| Crystal | Space group | Case | Method | Result |
|---|---|---|---|---|
| Zr3Mo3Bi2 | R32 | -1% (0001) biaxial strain | DFT (PBE) | lattice constant a 7.585 Å; lattice constant c 9.524 Å; density 10.28 g/cm³; mean distance to the nearest neighbour 2.776 Å; shortest distance from Bi to its first shell of neighbours 2.992 Å; longest distance from Bi to its first shell of neighbours 3.043 Å |
| BiPFe2O6 | R3m | spin polarisation off | DFT (PBEsol) | density of states within about 0.2 eV of the Fermi level 0.855 states/eV per atom |
| Li6PBi | P-6m2 | +0.75% biaxial strain in the (0001) plane | DFT (PBE) | lowest optical phonon at the zone centre (negative if imaginary) 77.10 cm⁻¹ |
| 4H-Si | P63/mmc | - | DFT (PBEsol) | lowest optical phonon at the zone centre (negative if imaginary) 83.78 cm⁻¹ |